DFT results

r²SCAN+D3(BJ) run on HfZr₂SnS₈ in P3m1, #156, Sb_S (site 1 of 8), 1/24 substitution (remark: doubtful: the moment doesn't fit the electron count, so bands are partly filled on this k-mesh) finished: total magnetic moment per cell = 0.750 Bohr magnetons, largest local spin magnetic moment μ_spin = 0.213 Bohr magnetons
GGA-PBEsol run on TlMnAsI₆ in P312, #149, As_I[0], supercell size: 27 atoms finished: total magnetic moment per cell = 13 Bohr magnetons, largest local spin magnetic moment μ_spin = 4.424 Bohr magnetons
GGA-PBEsol run on BaMnP₂Se₈ in P3̄, #147, Sb_P, 1/6 substitution finished: total magnetic moment per cell = 8.962 Bohr magnetons, largest local spin magnetic moment μ_spin = 2.610 Bohr magnetons
r²SCAN run on ordered Zr₀.₅Ti₀.₅O₂ in P2/c, #13, Y_Zr, 1/4 substitution finished: total magnetic moment per cell = 0.999 Bohr magnetons, largest local spin magnetic moment μ_spin = 0.110 Bohr magnetons
r²SCAN+D3(BJ) run on AgSe₂O₅ in P1̄, #2, Cuᵢ[0], supercell size: 32 atoms (remark: doubtful: a label or description may not fit the structure that was computed) finished: total magnetic moment per cell = 0.001 Bohr magnetons, largest local spin magnetic moment μ_spin = 0.001 Bohr magnetons
BLYP run on ordered In₀.₁₂₅Ga₀.₃₇₅Al₀.₅N in P1, #1, Inᵢ[0], supercell size: 32 atoms finished: total magnetic moment per cell = 0.922 Bohr magnetons, largest local spin magnetic moment μ_spin = 0.151 Bohr magnetons
DD-r²SCANH run on Al₆P₃As₂Sb in Cm, #8, Hg_Al (site 4 of 6), 1/36 substitution (remark: doubtful) finished: total magnetic moment per cell = 1 Bohr magnetons
r²SCAN run on GaAl3N4 in P-4m2, Hg substituting for Al (site 2 of 2), 1 in 24 finished: total magnetic moment per cell = 1 Bohr magnetons, largest local spin magnetic moment μ_spin = 0.151 Bohr magnetons
GGA-PBEsol run on NaSe in P6₃/mmc, #194, Sb_Se, 1/16 substitution finished: total magnetic moment per cell = 0.988 Bohr magnetons, largest local spin magnetic moment μ_spin = 0.238 Bohr magnetons
optB88-vdW run on tetragonal PbTiO₃, Ta_Pb, 1/8 substitution (remark: doubtful) finished: total magnetic moment per cell = 0.100 Bohr magnetons, largest local spin magnetic moment μ_spin = 0.014 Bohr magnetons
DSH run on TlTaF₆ in Fm3̄m, #225, Hf_Ta, 1/4 substitution (remark: doubtful) finished: total magnetic moment per cell = 1 Bohr magnetons, largest local spin magnetic moment μ_spin = 0.483 Bohr magnetons
r²SCAN run on Cu₂SiS₃ in Cmc2₁, #36, Zn_Cu, 1/12 substitution finished: total magnetic moment per cell = 1 Bohr magnetons, largest local spin magnetic moment μ_spin = 0.199 Bohr magnetons
r²SCAN run on In₂GaP₂As in Cm, #8, V_In[0] (site 4 of 4), supercell size: 36 atoms (remark: doubtful: the moment doesn't fit the electron count, so bands are partly filled on this k-mesh) finished: total magnetic moment per cell = 0.667 Bohr magnetons, largest local spin magnetic moment μ_spin = 0.421 Bohr magnetons
rSCAN run on NaBe4As3 in R-3m, neutral As vacancy (4-fold site), 32-atom cell finished: total magnetic moment per cell = 1 Bohr magnetons, largest local spin magnetic moment μ_spin = 0.169 Bohr magnetons
r²SCAN+rVV10 run on hexagonal LiO in P63/mmc, Bi substituting for Li (site 2 of 2), 1 in 16 (remark: doubtful: the moment doesn't fit the electron count, so bands are partly filled on this k-mesh) finished: total magnetic moment per cell = 0.738 Bohr magnetons, largest local spin magnetic moment μ_spin = 0.407 Bohr magnetons
r²SCAN run on AlOCl, V_Al[0] in a sheet, supercell size: 24 atoms (remark: doubtful) finished: total magnetic moment per cell = 3 Bohr magnetons
GGA-PBEsol run on ordered AgAlS₀.₅Te₁.₅ in C2, #5, Sb_S, 1/6 substitution (remark: doubtful) finished: total magnetic moment per cell = 0.499 Bohr magnetons, largest local spin magnetic moment μ_spin = 0.094 Bohr magnetons
MS-B86bl run on NaO in P6₃/mmc, #194, Cuᵢ[0], supercell size: 32 atoms finished: total magnetic moment per cell = 1 Bohr magnetons, largest local spin magnetic moment μ_spin = 0.281 Bohr magnetons
r²SCAN run on Cu2CdSiS3Te in Cm, Bi substituting for S (site 1 of 2), 1 in 12 finished: total magnetic moment per cell = 1 Bohr magnetons, largest local spin magnetic moment μ_spin = 0.195 Bohr magnetons
optPBE-vdW run on RbLi₂YCl₆ in R3̄, #148, Clᵢ[0], supercell size: 40 atoms finished: total magnetic moment per cell = 1 Bohr magnetons, largest local spin magnetic moment μ_spin = 0.385 Bohr magnetons
PBEsol+SOC run on ZnAl₂O₄ spinel, Co_Zn, 1/4 substitution finished: total magnetic moment per cell = 2.999 Bohr magnetons, largest local spin magnetic moment μ_spin = 2.522 Bohr magnetons, magnitude of the largest atomic orbital magnetic moment = 0.169 Bohr magnetons
GGA-PBEsol run on ordered Hf₀.₇₅Ti₀.₂₅S₁.₂₅Se₀.₇₅, V_Se[0] (site 1 of 3) in a sheet, supercell size: 36 atoms (remark: doubtful: the moment doesn't fit the electron count, so bands are partly filled on this k-mesh) finished: total magnetic moment per cell = 1.491 Bohr magnetons, largest local spin magnetic moment μ_spin = 0.339 Bohr magnetons
TPSS run on Al₅NP₄ in I4̄, #82, V_P[0], supercell size: 30 atoms finished: total magnetic moment per cell = 1 Bohr magnetons, largest local spin magnetic moment μ_spin = 0.058 Bohr magnetons
GGA-PBEsol run on Zr₂Ti₂CrN₅ in I4mm, #107, V_Zr[0] (site 2 of 2), supercell size: 50 atoms (remark: not the ground state; doubtful) finished: total magnetic moment per cell = 12.8 Bohr magnetons